1. Cu$_{2}$GaInS$_{4}$ [I$\bar{4}$]: HSE06 magnetic moment per atom 0.0 μB/atom
2. Al$_{3}$C$_{4}$Hf$_{2}$ [P6$_{3}$/mmc]: LDA E$_{f}$ -0.6 eV atom⁻¹
3. HgIn$_{4}$Te$_{3}$(10$\bar{1}$) [P2/c]: r2SCAN r²SCAN adsorption energy E$_{ads}$ of molecularly adsorbed H$_{2}$O -0.40 eV
4. C$_{3}$HfTa$_{2}$ [P$\bar{3}$m1]: r2SCAN elongation of the Wulff polyhedron 1, ECS flatness 1.001, Wulff area fraction of the main facet family 100 %, average surface energy γ$_{avg}$ of the Wulff particle 1.79 J/m2, formation energy E$_{f}$ of 5 nm NPs -0.661 eV atom⁻¹, sphericity of the Wulff shape 0.81
5. Cu$_{2}$HgSeSiTe$_{3}$ [Cm]: r2SCAN+rVV10 volume 26 Å^3/atom
6. Rh3Te8 [R-3]: r2SCAN crystallographic density D$_{x}$ 8.02 g/cm3, decomposition energy ΔE$_{d}$ (compound minus competing phases) -10 meV per atom, atomisation energy per atom 3.53 eV atom⁻¹, density of states at the Fermi level 0.29 per eV per atom
7. PdTe [P42/m]: r2SCAN+rVV10 (remark: with most of the surface rearranged) elongation of the Wulff polyhedron 1, ECS flatness 1.04, Wulff area fraction of the main facet family 36 %, average surface energy γ$_{avg}$ of the Wulff particle 0.68 J/m2, formation energy E$_{f}$ of 5 nm NPs -0.173 eV atom⁻¹, sphericity of the Wulff shape 0.97
8. CsSbSe$_{2}$ [P2$_{1}$/c]: HSE06 computed direct band gap 2.19 eV, bandgap calculated with spin–orbit coupling (SOC) 1.89 eV
9. BaGeN2 [Pbca]: r2SCAN bulk modulus K 114 GPa
10. GePt$_{2}$(001) [I4/mmm]: BEEF-vdW, on RPBE's structures O adsorption energy (BEEF-vdW) 1.45 eV, BEEF-vdW-computed energy of adsorption for CO -0.99 eV, oxygen adsorption energy minus CO adsorption energy calculated with the BEEF-vdW functional 2.44 eV
11. SSb$_{2}$Sc$_{3}$ [P$\bar{3}$m1]: r2SCAN+rVV10 crystallographic density D$_{x}$ 5.07 g/cm3, decomposition energy ΔE$_{d}$ (compound minus competing phases) 59 meV per atom, atomisation energy per atom 4.97 eV atom⁻¹, density of states at the Fermi level 0.31 per eV per atom
12. Ag$_{2}$MgSnTe$_{4}$ [I$\bar{4}$2m]: the study of doping limits (r2SCAN+rVV10, against HSE06's band edges) depth of the n-type pinning level below the bottom of the conduction band 0.28 eV, p-type Fermi-level pinning energy above the valence-band maximum 0.15 eV
13. S$_{2}$Sc$_{3}$Se$_{2}$ [Cmmm]: r2SCAN crystallographic density D$_{x}$ 4.02 g/cm3, decomposition energy ΔE$_{d}$ (compound minus competing phases) 8 meV per atom, atomisation energy per atom 5.38 eV atom⁻¹, density of states at the Fermi level 0.27 per eV per atom
14. FeNi$_{15}$O$_{32}$Si$_{8}$ [C2/m]: r2SCAN+U bulk modulus K 223 GPa
15. tetragonal Lu4AsS3 [I4/mmm]: r2SCAN+rVV10 E$_{f}$ -2.0 eV atom⁻¹
16. Ga$_{5}$Y$_{3}$ [Pnma]: r2SCAN+rVV10 E$_{f}$ -0.8 eV atom⁻¹